- tetragonal CuAg2Mo2 (#107): hybrid DFT (HSE06) calculated energy band gap 0.00 eV
- rhombohedral Al2ScCNO (#166), +3% uniaxial strain along [11-20], other dimensions held: DFT (PBEsol) total energy per atom referenced to zero strain 11.09 meV atom⁻¹, tension-positive uniaxial stress 10.41 GPa
- tetragonal B2CTe (#122): DFT (PBEsol) volume per atom 11.3 Å³ per atom
- orthorhombic Sn3RhIr2Mn3Ti3 (#44): r2SCAN+rVV10 volume per atom 14.7 Å³ per atom